Simulation summary

Hg4S2SeTe [R3m] was studied in Stillinger-Weber (force field), where its bulk modulus K equals 55 GPa. ScAgSn [Amm2] was studied in HSE06, where its DOS near E_F (about ±0.4 eV) equals 0.454 states/eV per atom and its maximum phonon frequency at Γ (simulation cell) equals 225.1 cm⁻¹. Within r²SCAN, Br5CuFr2 [P4/mmm] is found to have a volumetric mass density of 4.877 g/cc, an avg. NN distance r_NN of 2.799 Å, an a-axis length of 7.437 Å, a c lattice constant of 5.596 Å and a mean first-shell distance at the Br site of 2.554 Å. Ni2Si2Zr [I4/mmm] was studied in GAM, where its softest optical mode frequency at q = 0 (negative if unstable) equals 220.4 cm⁻¹. Within r²SCAN, BaTe2Y [P4/mmm] is found to have an E_form of -1.65 eV atom⁻¹. TaNb2Sb3 [Imm2] (at 6 GPa) was studied in PBEsol, where its V/N equals 19.9 A^3/atom. Within r²SCAN+D3(BJ), LaFClI [R3m] (+1.5% biaxial strain in the (0001) plane) is found to have a V/N of 28.3 A^3/atom. Bi2SSb2SeTe4 [Cm] (uniaxial [001] strain of +2%, laterally clamped) was studied in DD-r²SCANH, where its theoretical smallest direct gap equals 0.690 eV.